Al3CuAg3(110) surface (#107), 8.4 Å thick film
functional: r2SCAN+rVV10
density of states within about 0.2 eV of the Fermi level: 0.268 states/eV per atom

Ga2CuAuLa (#67), Li substituting for Au (Li_Au), 1/6 substitution
functional: HSE06 hybrid DFT
remark: doubtful: it includes the strain energy of another functional's geometry
substitution energy: 0.4 eV

Y4GeBiSe2 (#10)
functional: vdW-DF3-opt2
density of states within about 0.4 eV of the Fermi level: 0.291 states/eV per atom

Ni2PdFe2Mn(110) surface (#123), 5.5 Å thick film
functional: HSE06 hybrid DFT
net moment: 2.1 μB per atom

RhKCs2Cl6(110) surface (#225), 7.4 Å thick film
functional: DFT-LDA
remark: doubtful: it includes the strain energy of another functional's geometry
surface energy: 0.2 J/m²

In2IrO6 (#58), neutral O vacancy defect (Vac_O) (next to 1 Ir), 36-atom supercell, referenced to the pure elements
functional: DFT (PBEsol)
defect formation energy: 2.0 eV

PbLi2O3(010) surface (#15), 4.6 Å thick film
functional: HSEsol
theoretical band gap: 2.5 eV

hexagonal Laves phase Os2Yb, Ta substituting for Yb (Ta_Yb), 1/12 substitution
functional: optB86b-vdW
density of states within about 0.4 eV of the Fermi level: 0.952 states/eV per atom